{"compound": "RuF2(CO)4 → RuF(CO)4 + F (gas phase)", "method": "B2GP-PLYP-D3(BJ)//ωB97X-D3(BJ)", "remark": "not checked against measurements", "bond strength (BDE, 0 K) [eV]": 3.80}
{"compound": "gas-phase dissociation RhCp(CNMe) → Rh(CNMe) + Cp", "system": "CNMe: methyl isocyanide", "method": "B2GP-PLYP-D3(BJ)//ωB97X-D3(BJ)", "remark": "not checked against measurements; a ground state's spin is unsure", "bond strength (BDE, 0 K) [eV]": 2.95}
{"compound": "gas-phase dissociation TeCl(SMe) → TeCl + SMe", "method": "CCSD(T)//ωB97X-D3(BJ)", "remark": "not checked against measurements", "bond strength (BDE, 0 K) [eV]": 2.19}
{"compound": "the gas-phase dissociation LaCl → La + Cl", "method": "ωB97M-V//ωB97X-D3(BJ)", "remark": "not checked against measurements; includes a large, rough spin-orbit shift; a ground state's spin is unsure; spin-contaminated; an atom's spin-orbit lowering may be too small", "bond strength (BDE, 0 K) [eV]": 5.11}
{"compound": "the gas-phase dissociation RuMe3 → RuMe2 + CH3", "method": "CCSD(T)//ωB97X-D3(BJ)", "remark": "not checked against measurements", "bond strength (BDE, 0 K) [eV]": 2.49}
{"compound": "gas-phase dissociation Si(iPr)F2 → Si(iPr)F + F", "method": "r2SCAN-D4//ωB97X-D3(BJ)", "remark": "not checked against measurements", "bond strength (BDE, 0 K) [eV]": 5.51}
{"compound": "dissociation of gaseous TaF(NH2) into TaF and NH2", "method": "PBE0-D3(BJ)//ωB97X-D3(BJ)", "remark": "not checked against measurements; a ground state's spin is unsure", "bond strength (BDE, 0 K) [eV]": 4.54}
{"compound": "gas-phase dissociation SbH2(OEt) → SbH2 + OEt", "method": "B2GP-PLYP-D3(BJ)//ωB97X-D3(BJ)", "remark": "not checked against measurements; a structure keeps a stray imaginary mode", "bond strength (BDE, 0 K) [eV]": 2.76}